Simulation summary

| formula | symmetry | system | theory | volume [Å³/atom] |
|---|---|---|---|---|
| Ti2MoGeSi5 | No. 5 | - | HSE06 hybrid DFT | 13.9 |
| LiScRhSb | No. 216 | - | optB88-vdW | 16.9 |
| CaNiRuGe2 | No. 119 | - | DFT-LDA | 16.5 |
| Sc3Co2Ga | No. 123 | uniaxial strain ∥ [001]: -3.6% | HSE06 hybrid DFT | 17.1 |